According to r2SCAN, Pd3Cu4Be8 (space group I4/mmm, No. 139) has a shear modulus of 70 GPa and an elastic modulus (E) of 183 GPa.
At the r2SCAN level, LiCrTc2O6 (space group R3, No. 146) shows a largest atomic magnetic moment of 2.37 μ_B, a μ_0M of 0.34 T and an energy gain of the FM state over the most stable alternative spin configuration of -152 meV per magnetic atom.
At the r2SCAN level, HfZr2Ir3Sb3 (space group Imm2, No. 44) shows a calculated E_g^dir of 1.80 eV.
At the HSEsol level, Cs2PdBr2Cl3 (space group Immm, No. 71) shows a total magnetic moment per atom of 0.00 Bohr magnetons per atom.